DFT results

Calculations on beta-aluminum titanate (-0.75% biaxial strain in the (100) plane) with HSE06+BSE yield a binding energy of the first direct exciton of 1.115 eV, an E_opt (first bright exciton) of 3.919 eV and a BSE refractive index at 589 nm of 2.049. Experiment gives unstrained Al2TiO5 (Cmcm) a refractive index of 2.06 (at 589 nm, greatest principal value).

Calculations on BaTeWO6 (P3) with HSE06+BSE yield a binding energy of the first direct exciton of 1.162 eV, an E_opt (first bright exciton) of 3.517 eV and a BSE refractive index at 589 nm of 2.248.